First-principles data

hexagonal TaSc3N4 (P6_3/mmc, No. 194) was studied in r²SCAN, where its net magnetization equals 0.00 Bohr magnetons per atom. monoclinic ScB3O6 (C2, No. 5) was studied in r²SCAN, where its shear modulus equals 25.8 GPa and its Young's modulus equals 69.7 GPa. cubic CuRh3Sc4 (Im-3m, No. 229) was studied in r²SCAN, where its shear modulus equals 46 GPa and its Young's modulus equals 124 GPa. Within r²SCAN, orthorhombic gadolinium dioxycarbonate (Gd2O2(CO3)) (Cmcm, No. 63) is found to have a bulk modulus B0 of 134 GPa. Within r²SCAN, the (110) surface of Mn5Ga6 (C2/m) is found to have an E_surf of 1.27 J m-2. Within r2SCAN+rVV10, monoclinic Ca2Sb2S5 (P2_1/c, No. 14) is found to have a crystallographic density Dx of 3.56 g/cm^3, an E_hull (compound itself excluded from the hull) of 1 meV atom⁻¹ and a crystal binding energy relative to isolated atoms of 4.10 eV per atom. Experimentally, Ca2Sb2S5 (P21/c) has a density of 3.52 g/cm³ (X-ray density, X-ray diffraction). Within r2SCAN+rVV10, a (102) slab of stannite-type InZn2CuSe4 is found to have an E_surf of 0.57 J m-2. Within r²SCAN, the (201) surface of Ta4GaSi (P4/mcc) is found to have a workfunction of 3.99 eV. Within r²SCAN, the (20-1) surface of Nb2NiSi2 (C2/m) (no spin) is found to have a workfunction of 4.51 eV. hexagonal SnCu3 (P6_3/mmc, No. 194) (element: Sn) was studied in r²SCAN, where its maximum isomer shift difference Δδ between ¹¹⁹Sn sites equals 0.00 mm/s and its peak separation of the ¹¹⁹Sn quadrupole doublet equals 0.11 mm/s. monoclinic diarsenic triselenide was studied in r2SCAN+rVV10, where its crystallographic density Dx equals 4.91 g/cm^3, its E_hull (compound itself excluded from the hull) equals -34 meV atom⁻¹ and its crystal binding energy relative to isolated atoms equals 2.98 eV per atom. Experiment gives it a density of 4.85 g/cm³ (monoclinic, single crystal, 293 K). Experiment gives As2Se3 (phase not stated) a cohesive energy of 2.93 eV per atom (heats of formation). BaZnAsF (P4/nmm) was studied in HSE06 (remark: or more), where its HSE06 hole effective mass along the heaviest direction equals 50 m_e.